First-principles data

Calculations on PtAl4Ge (space group P4/mmm) with rev-vdW-DF2 yield a cell volume per atom of 18 Å³/atom. With DD-r2SCANH, we obtain for pyrochlore Sc2Si2O7 (space group Fd-3m) a computed minimum vertical band gap of 6.829 eV. With vdW-DF2, we obtain for Ag1 Hf1 Ru1 Y1 (space group P4mm, No. 99) a density of electronic states g(E) within roughly 0.2 eV on either side of the Fermi level of 0.804 states/eV per atom and a mean magnitude of the group velocity on the Fermi surface of 3.574 10⁵ m/s. Calculations on Cd3 Se2 Te3 Zn2 (space group Imm2, No. 44) with HSE06 yield a formation enthalpy of -0.7 eV per atom. With r2SCAN+SOC, we obtain for C3 Nb1 V1 W1 (space group I4mm, No. 107) (uniaxially strained by +1.5% along [100], zero transverse strain) a density of electronic states g(E) within roughly 0.2 eV on either side of the Fermi level of 0.467 states/eV per atom, a strain energy per atom of 4.142 meV per atom and an axial stress under uniaxial loading (tensile positive) of 8.520 GPa. With LDA, we obtain for Al1 Bi4 In3 (space group Pm, No. 6) a density of electronic states g(E) within roughly 0.2 eV on either side of the Fermi level of 0.057 states/eV per atom. Calculations on Cu1 In2 P1 Se2 (space group I-4m2, No. 119) with HSE06 yield a computed minimum vertical band gap of 0.846 eV and a hole eff. mass (directional harmonic avg.) of 0.248 m_e. Calculations on InGa3PBi3 (space group Pmm2) with r2SCAN yield a cell volume per atom of 30 Å³/atom. Calculations on Al1 Hf1 Se1 (space group P4/nmm, No. 129) with PBEsol yield a formation enthalpy of -0.8 eV per atom. Calculations on ScGa2 (space group Cmcm) with r2SCAN yield a D_calc of 5.568 g/cm³, a ⟨dNN⟩ of 2.769 Å, a unit-cell parameter a of 4.218 Å, a cell length b of 14.05 Å, a cell parameter along the c axis of 3.711 Å and an average distance from the Ga site to its 8 nearest neighbors of 2.863 Å. With r2SCAN+D3(BJ), we obtain for S1 Te1 Ti1 (space group P-6m2, No. 187) (at 3 GPa) a unit-cell parameter a of 3.434 Å, a cell parameter along the c axis of 12.54 Å, a D_calc of 5.382 g/cm³, a ⟨dNN⟩ of 2.593 Å, a d_min(S–first shell) of 2.460 Å and a maximum first-shell S–neighbour separation r_max of 2.460 Å. Calculations on Pd3 Pt1 (space group Cmmm, No. 65) with PBEsol yield a bulk elastic modulus of 228 GPa. With MACE-MPA-0 (machine-learned potential), we obtain for Ca3 Mo1 O6 (space group C2/m, No. 12) a cell volume per atom of 13 Å³/atom. With BLYP, we obtain for Ca1 Cr1 Mn1 P2 (space group I-4m2, No. 119) (ε_biax = -1.5% in the (100) plane) a computed energy band gap of 0.0 eV. Calculations on In2 Ni1 (space group Fm-3m, No. 225) with OFR2 yield a cell volume per atom of 19 Å³/atom. With WC, we obtain for Ir2 La1 P2 Sr1 (space group P-3m1, No. 164) a density of electronic states g(E) within roughly 0.2 eV on either side of the Fermi level of 0.792 states/eV per atom. With rVV10, we obtain for In2 S3 Sb2 Se2 Te1 (space group Pm, No. 6) (remark: doubtful: the cell and its end members may not have kept one structure) an InSbS2Se–InSbTe2Se mixing energy (P21/m endmembers as reference) of 40.47 meV per atom. With MACE-MPA-0 (machine-learned potential), we obtain for C4 Si3 V1 (space group Cm, No. 8) a lowest zone-center optical phonon frequency (negative if imaginary) of 172.0 cm^-1. With r2SCAN+rVV10, we obtain for CuAu3F8 (space group C2/m) a cell volume per atom of 14 Å³/atom. Calculations on Be1 S1 Te1 Zn1 (space group Cm, No. 8) with PBEsol yield a mean high-frequency relative permittivity of 7.358 and an isotropically averaged refractive index n(λ → ∞) of 2.713. Calculations on As1 Ba1 Mn1 Ni1 Sb1 (space group C222_1, No. 20) with PBEsol yield a formation enthalpy of -0.5 eV per atom. Calculations on Cu2 V1 (space group Immm, No. 71) (lattice fixed to that of VNi2) with PBEsol yield a density of electronic states g(E) within roughly 0.2 eV on either side of the Fermi level of 0.801 states/eV per atom, a mean magnitude of the group velocity on the Fermi surface of 2.644 10⁵ m/s, a Drude ħω_p (rms average over x, y and z) of 4.475 eV and a directionally averaged resistivity–mean free path product of 9.296 10⁻¹⁶ Ω m². Calculations on Pt1 Ta7 (space group I4/mmm, No. 139) (-0.5% uniaxial strain parallel to [100]) with r2SCAN yield a cell parameter along the c axis of 13.18 Å, a D_calc of 17.37 g/cm³, a ⟨dNN⟩ of 2.805 Å, a d_min(Pt–first shell) of 2.827 Å, a maximum first-shell Pt–neighbour separation r_max of 2.838 Å and a strain averaged over the two transverse directions of 0.171 %. With MACE-MPA-0+D3(BJ) (machine-learned potential), we obtain for As1 Ga4 In2 N1 P4 (space group P1, No. 1) a shear modulus (VRH average) of 35.10 GPa, a Hill-averaged Young's modulus of 91.53 GPa, a highest Γ-point phonon frequency of the simulation cell of 435.0 cm^-1, an In6NP4As–Ga6NP4As mixing energy (R3 endmembers as reference) of -4.157 meV per atom, a Poisson's ratio from the Hill-averaged bulk and shear moduli of 0.304 and an empirically estimated Vickers hardness of 5.300 GPa. With MACE-MPA-0+D3(BJ) (machine-learned potential), we obtain for InGa4As2Sb3 (space group Imm2) (-1% biaxial strain in the (001) plane) a cell volume per atom of 27 Å³/atom. Calculations on Co1 Fe1 Sb1 (space group P4/nmm, No. 129) with optB86b-vdW yield a density of electronic states g(E) within roughly 0.2 eV on either side of the Fermi level of 1.139 states/eV per atom, a spin polarization near EF of -56.49 % and a highest spin magnetic moment among all atomic sites of 2.478 μB. Calculations on V1 W1 (space group Fd-3m, No. 227) (ε_biax = +1.5% in the (111) plane) with PET-OMat-S (machine-learned potential) yield a cell volume per atom of 15 Å³/atom. With PBEsol, we obtain for Au1 In1 Te2 (space group I-42m, No. 121) (remark: doubtful) a mean high-frequency relative permittivity of 9.970 and an isotropically averaged refractive index n(λ → ∞) of 3.157. As measured, Au1 In1 Te2 (amorphous) has a refractive index of 3.8 (film, at 650 nm). With HSE06, we obtain for Al3Ni2 (space group Immm) (+1% biaxial strain in the (100) plane) (remark: doubtful: it relaxed to a cell whose proportions differ from the given one's by over 8%) a cell volume per atom of 13 Å³/atom. Calculations on Co4 Mo1 Ti5 (space group P4/mmm, No. 123) (ε_biax = +1.5% in the (110) plane) with HSE06 yield a density of electronic states g(E) within roughly 0.2 eV on either side of the Fermi level of 0.676 states/eV per atom, a strain energy per atom of 5.097 meV per atom and a direction-averaged in-plane stress σip (positive for tension) of 4.040 GPa. With HISS+SOC, we obtain for Ge1 In2 N4 Zn1 (space group I-42m, No. 121) a computed energy band gap of 2.3 eV. With SG4, we obtain for Ba2 Cu1 Ge6 Ni1 (space group Amm2, No. 38) (at 8 GPa) a density of electronic states g(E) within roughly 0.2 eV on either side of the Fermi level of 0.300 states/eV per atom.